Calculated properties

| compound | symmetry | functional | result | experimental value |
|---|---|---|---|---|
| rock-salt gallium nitride | - | GGA-PBE | lattice constant a 4.273 Å; density 7.127 g/cm³; mean distance to the nearest neighbour 2.137 Å; shortest distance from Ga to its first shell of neighbours 2.137 Å; longest distance from Ga to its first shell of neighbours 2.137 Å | GaN (wurtzite, P63mc): density 6.15 g/cm³ (300 K) |
| PtSnS2Se2 | P3m1, No. 156 | rVV10 | lattice constant a 3.778 Å; lattice constant c 11.05 Å; density 6.517 g/cm³; mean distance to the nearest neighbour 2.592 Å | - |